First-principles data

Compound & Symmetry & Theory & Shear modulus G [GPa] & Young's modulus [GPa] & Poisson's coefficient ν & Density [g cm⁻³] & K [GPa] & Universal elastic anisotropy (A$_{U}$) \\
\hline
tetragonal Sc$_{2}$Zr$_{8}$O$_{19}$ & P$\bar{4}$m2 & r2SCAN & 83.9 & 222 & 0.32 & 5.66 & 203 & 2.2 \\
CoPO4 & Pna21 & r2SCAN+U & 9.2 & 17.3 & -0.05 & 2.62 & 4.7 & 1.4 \\
monoclinic C$_{6}$H$_{5}$N$_{5}$ & Cc & r2SCAN+rVV10 & 9.3 & 24.4 & 0.31 & 1.63 & 16.6 & 13 \\
rhombohedral LaZnPO & R$\bar{3}$m & r2SCAN & 54.1 & 137 & 0.27 & 5.64 & 98.4 & 0.07 \\
Ta4Co5Sb5 & I-4 & r2SCAN & 88.5 & 224 & 0.27 & 10.7 & 160 & 0.02 \\
MgCu4Zn & F-43m & r2SCAN & 36.7 & 99.5 & 0.36 & 7.12 & 115 & 0.42 \\
rhombohedral CaRuIr$_{2}$Ga$_{4}$ & R$\bar{3}$m & r2SCAN & 59.9 & 153 & 0.27 & 9.98 & 102 & 1.4 \\
trigonal Ba$_{3}$MnTi$_{2}$O$_{8}$ & P$\bar{3}$m1 & r2SCAN+U & 41.5 & 107 & 0.29 & 5.16 & 85.3 & 0.58 \\